Simulation summary

When Fe<sub>3</sub>MnSi<sub>4</sub> (R3) is calculated with r2SCAN, the largest site-resolved magnetic moment is 2.23 Bohr magnetons, the J<sub>s</sub> is 0.676 T, the magnitude of the spin polarisation of the Fermi-level density of states is 80 % and the E(lowest non-FM order) − E(FM) is 12 meV per magnetic atom.
We ran r²SCAN+rVV10 on a fcc Ni(111)/hexagonal NiSb(0001) stack and found that its ideal work of separation is 2.53 J m-2, its shortest distance across the interface is 2.35 Å and its Φ(Ni) − Φ(NiSb) is 0.440 eV.
We ran HSE06 with r²SCAN's spin-orbit shift on MoSi2N4 on MoSe2 and found that its calculated bandgap of MoSe<sub>2</sub> is 1.79 eV and its calculated bandgap of MoSi<sub>2</sub>N<sub>4</sub> is 2.40 eV.
We ran r²SCAN+rVV10 on a cubic V<sub>3</sub>Si(110)/trigonal Si<sub>3</sub>N<sub>4</sub>(10-10) stack (remark: this method failed a lab check: work of separation) and found that its ideal work of separation is 3.85 J m-2.